PBEsol ΔSCF on r2SCAN+rVV10 geometries predicts that a C atom (bonded to 3 H and N; one of 6 alike) of intact adsorbed Ga(NMe2)3 on (101) face of alpha-cristobalite SiO₂ carrying 4.9 hydroxyls per square nanometre as single silanols (adsorbate coverage of 0.61 per nm²) (remark: its lab check passed, but had no case like this; at best metastable, as a reacted form is lower) has a core-level C 1s binding energy (from the vacuum level of the adsorbate-free surface, calibrated to one measured line) of 291.24 eV.

r2SCAN ΔSCF on r2SCAN+rVV10 geometries predicts that a C atom (bonded to 2 H, C and Ga; one of 2 alike) of intact adsorbed GaEt3 on hydroxylated monoclinic HfO2(-111), with 2.3 terminal OH and 2.3 bridging OH per nm² (coverage 0.76 per nm²) (remark: its lab check passed, but had no case like this) has a core-level C 1s binding energy (from the vacuum level of the adsorbate-free surface, calibrated to one measured line) of 288.28 eV.

HSE06 ΔSCF on r2SCAN+rVV10 geometries predicts that a C atom (bonded to H, N and 2 C; C-N 1.45 Å, C-C 1.52 to 1.53 Å) of gaseous N,N'-diisopropylacetamidine (HiPr-amd) (single molecule in vacuum) has a core-level C 1s binding energy (from the vacuum level, calibrated to one measured line) of 290.83 eV and a core-level C 1s binding-energy shift (relative to C bonded to 4 H in gaseous CH4) of -0.01 eV.

r2SCAN ΔSCF on r2SCAN+rVV10 geometries gives a C atom (bonded to 2 H, C and Ga; C-C 1.52 Å, C-Ga 1.99 Å) of intact adsorbed GaEt3 on pristine NiAl(110) (adsorbate coverage of 1.08 per nm²) (remark: its lab check passed, but had no case like this; at best metastable, as a reacted form is lower) a core-level C 1s binding energy (from the Fermi level, calibrated to one measured line) of 283.49 eV.

HSE06 ΔSCF on r2SCAN+rVV10 geometries gives a C atom (in C5H7O2; bonded to H and 2 C) of reacted acetylacetone (enol) (split into C5H7O2 (on Al) and H (on O)) on bare α-Al2O3(0001) (coverage 0.73 per nm²) (remark: other products may be lower) a core-level C 1s binding energy (from the vacuum level of the adsorbate-free surface, calibrated to one measured line) of 289.84 eV.

RPBE ΔSCF on r2SCAN+rVV10 geometries predicts that a C atom (in C2H6N; bonded to 3 H and N; one of 2 alike) of the adsorbed product of the step SiMe3* → SiMe2* + Me* (earlier: SiMe3(NMe2) dissociates at its bond to NMe2) on bare Al(111) surface (adsorbate coverage of 0.91 per nm²) (remark: its lab check passed, but had no case like this; the product may have lower forms) has a core-level C 1s binding energy (from the Fermi level, calibrated to one measured line) of 285.74 eV.

PBEsol ΔSCF on r2SCAN+rVV10 geometries gives a C atom (in C5H9N2, which has no bond to the surface; bonded to H and 2 N) of reacted 1,3-dimethylimidazol-2-ylidene (turned into C5H9N2 (with H from the slab, with no bond to the surface)) on H/Si₀.₅Ge₀.₅(100)-(2×1) with two H per dimer, one on each atom (adsorbate coverage of 0.82 per nm²) (remark: one random arrangement of the alloy; other products may be lower; a charge-transfer final state, so the main line may lie higher) a core-level C 1s binding energy (from the vacuum level of the adsorbate-free surface, calibrated to one measured line) of 291.15 eV.

PBEsol ΔSCF on r2SCAN+rVV10 geometries gives a C atom (in C4H9S; bonded to 3 H and C) of reacted BuSH (split into C4H9S (on Mo) and H (on Mo)) on Mo(110), with half a layer of O in threefold hollows (2×1) (coverage 0.89 per nm²) (remark: its lab check passed, but had no case like this; other products may be lower; the hole is probably overscreened in this small cell) a core-level C 1s binding energy (from the Fermi level, calibrated to one measured line) of 284.67 eV.

RPBE ΔSCF on r2SCAN+rVV10 geometries predicts that a C atom (bonded to H and 2 C, and to Ru of the surface; one of 6 alike) of intact adsorbed benzene on (2×2)-O_hcp/Ru(0001) at θ_O = 0.25 (adsorbate coverage of 0.99 per nm²) (remark: its lab check passed, but had no case like this) has a core-level C 1s binding energy (from the Fermi level, calibrated to one measured line) of 284.16 eV.

RPBE ΔSCF on r2SCAN+rVV10 geometries gives a C atom (bonded to H, N and C, and to Si of the surface) of intact adsorbed pyrrole on bare C54-TiSi2(001) (coverage 0.64 per nm²) (remark: its lab check passed, but had no case like this; the thin slab distorts; the surface is metastable, as it has a lower form) a core-level C 1s binding energy (from the Fermi level, calibrated to one measured line) of 285.18 eV.

PBEsol ΔSCF on r2SCAN+rVV10 geometries gives a C atom (in C5H5; bonded to H and 2 C, and to Co of the surface; one of 5 alike) of reacted MgCp2 (split into C5H5Mg (on Co) and C5H5 (on Co)) on bare Co(0001) surface (adsorbate coverage of 1.19 per nm²) (remark: its lab check passed, but had no case like this; other products may be lower) a core-level C 1s binding energy (from the Fermi level, calibrated to one measured line) of 284.09 eV.

r2SCAN ΔSCF on r2SCAN+rVV10 geometries gives a C atom (in C5H7O2; bonded to 3 H and C; one of 2 alike) of reacted acetylacetone (enol) (split into C5H7O2 (on Ga) and H (on O)) on bare β-Ga2O3(010) (coverage 0.73 per nm²) (remark: its lab check passed, but had no case like this; the surface is metastable, as it has a lower form; other products may be lower) a core-level C 1s binding energy (from the vacuum level of the adsorbate-free surface, calibrated to one measured line) of 291.08 eV.

PBEsol ΔSCF on r2SCAN+rVV10 geometries gives a C atom (bonded to H and 2 C; C-C 1.39 Å) of intact adsorbed pyridine on bare AlN(10-10) (coverage 1.08 per nm²) (remark: its lab check passed, but had no case like this; less sure, as electrons probably drifted into a level that the hole pulls down) a core-level C 1s binding energy (from the vacuum level of the adsorbate-free surface, calibrated to one measured line) of 291.10 eV.

HSE06 ΔSCF on r2SCAN+rVV10 geometries gives a C atom (bonded to 3 H and Al; one of 3 alike) of intact adsorbed AlMe3 on Si₃N₄(0001) (β phase, NH₂: 6.0 nm⁻², NH: 6.0 nm⁻²) (adsorbate coverage of 0.67 per nm²) (remark: its lab check passed, but had no case like this) a core-level C 1s binding energy (from the vacuum level of the adsorbate-free surface, calibrated to one measured line) of 286.93 eV.

PBEsol ΔSCF on r2SCAN+rVV10 geometries predicts that a C atom (in C2H6N; bonded to 3 H and N; one of 2 alike) of the adsorbed product of the step SiMe3(NMe2) → SiMe3* + NMe2* on clean anatase TiO₂(101) (adsorbate coverage of 0.86 per nm²) (remark: its lab check passed, but had no case like this; the product may have lower forms) has a core-level C 1s binding energy (from the vacuum level of the adsorbate-free surface, calibrated to one measured line) of 290.51 eV.

r2SCAN ΔSCF predicts that a C atom (bonded to 6 Ta at 2.21 to 2.27 Å; 4.4 Å into the electrode from the electrode's outer plane) in a stack of m-phase HfO₂(001) contacted on both sides by TaC(001) (remark: atoms' shifts narrowly missed their lab check; one small model of the interface) has a core-level C 1s binding energy (from the Fermi level, calibrated to one measured line) of 283.00 eV and a core-level C 1s binding-energy shift (relative to the mean line inside the electrode) of -0.01 eV.

r2SCAN ΔSCF on r2SCAN+rVV10 geometries gives a C atom (bonded to H and 2 C; one of 3 alike) of intact adsorbed pyridine on CoSi₂(111) (bare, Si-Co-Si termination) (adsorbate coverage of 0.91 per nm²) (remark: its lab check passed, but had no case like this) a core-level C 1s binding energy (from the Fermi level, calibrated to one measured line) of 285.01 eV.

HSE06 ΔSCF on r2SCAN+rVV10 geometries predicts that a C atom (bonded to 2 H, C and Zn; one of 2 alike) of gaseous diethylzinc (ZnEt2) (single molecule in vacuum) (remark: its lab check passed, but lacked some of these elements) has a core-level C 1s binding energy (from the vacuum level, calibrated to one measured line) of 289.47 eV and a core-level C 1s binding-energy shift (relative to C bonded to 4 H in gaseous CH4) of -1.37 eV.

RPBE ΔSCF on r2SCAN+rVV10 geometries gives a C atom (bonded to 3 H and N; C-N 1.36 Å; one of 2 alike) of intact adsorbed HfCp(NMe2)3 on Ir(111)-(2×2) with 0.25 ML of O in fcc sites (adsorbate coverage of 0.98 per nm²) (remark: its lab check passed, but had no case like this) a core-level C 1s binding energy (from the Fermi level, calibrated to one measured line) of 284.69 eV.

HSE06 ΔSCF on r2SCAN+rVV10 geometries predicts that a C atom (bonded to 3 H and Al; one of 2 alike) of intact adsorbed AlMe2Cl on pristine MgO(100) (adsorbate coverage of 0.71 per nm²) (remark: its lab check passed, but had no case like this) has a core-level C 1s binding energy (from the vacuum level of the adsorbate-free surface, calibrated to one measured line) of 287.87 eV.

PBEsol ΔSCF on r2SCAN+rVV10 geometries gives a C atom (bonded to 2 O and C) of intact adsorbed CF3COOH on bare Cu(111) surface (adsorbate coverage of 1.14 per nm²) (remark: its lab check passed, but had no case like this) a core-level C 1s binding energy (from the Fermi level, calibrated to one measured line) of 287.70 eV.

RPBE ΔSCF on r2SCAN+rVV10 geometries gives a C atom (bonded to 3 H and C) of gaseous 1-dimethylamino-2-propanol (Hdmap) (single molecule in vacuum) a core-level C 1s binding energy (from the vacuum level, calibrated to one measured line) of 290.42 eV and a core-level C 1s binding-energy shift (relative to C bonded to 4 H in gaseous CH4) of -0.42 eV.

HSE06 ΔSCF on r2SCAN+rVV10 geometries gives a C atom (bonded to 2 O and C, and to N of the surface) of intact adsorbed acetic acid on bare GaN(10-10) (coverage 1.01 per nm²) (remark: its lab check passed, but had no case like this; at best metastable, as a reacted form is lower) a core-level C 1s binding energy (from the vacuum level of the adsorbate-free surface, calibrated to one measured line) of 292.70 eV.

r2SCAN ΔSCF on r2SCAN+rVV10 geometries predicts that a C atom (bonded to H and 2 C, and to 2 W of the surface; C-C 1.46 to 1.47 Å, C-surface W 2.43 to 2.45 Å; one of 2 alike) of intact adsorbed PhSH on bare W(110) surface (adsorbate coverage of 0.88 per nm²) (remark: its lab check passed, but had no case like this; at best metastable, as a reacted form is lower) has a core-level C 1s binding energy (from the Fermi level, calibrated to one measured line) of 284.72 eV.